## clean RuAl(110), Cl atom (in Cl4W; bonded to W, and to Ru of the surface) of reacted WCl6 (split into Cl4W (on Al and Ru) and 2 × Cl (on Al and Ru)), surface concentration Γ = 1.00 nm⁻²
r2SCAN+rVV10 results
remark: other products may be lower
bond distance R(Cl–W): 2.41 Å
Cl(adsorbate)-Ru(surface) bond distance: 2.44 Å
vertical distance above the highest heavy atom of the adsorbate-free surface: 2.6 Å

## clean Mo(110), Cl atom (in Cl3W; bonded to W, and to 3 Mo of the surface) of the adsorbed product of the step WCl4* → WCl3* + Cl* (earlier: WCl5 dissociates at its bond to Cl), surface concentration Γ = 0.89 nm⁻²
r2SCAN+rVV10 results
remark: the product may have lower forms
bond distance R(Cl–W): 2.51 Å
d_min(Cl_ads–Mo_surf): 2.71 Å
d_max(Cl–Mo_surf): 2.75 Å
vertical distance above the highest heavy atom of the adsorbate-free surface: 2.2 Å

## CoSi2(111) (bare, Si-Co-Si termination), Cl atom (in Cl2W; bonded to W) of reacted WCl5 (split into Cl2W (on Co and Si), 2 × Cl (on Si) and Cl (on Co and Si)), surface concentration Γ = 0.91 nm⁻²
r2SCAN+rVV10 results
remark: other products may be lower
bond distance R(Cl–W): 2.28 Å
vertical distance above the highest heavy atom of the adsorbate-free surface: 3.1 Å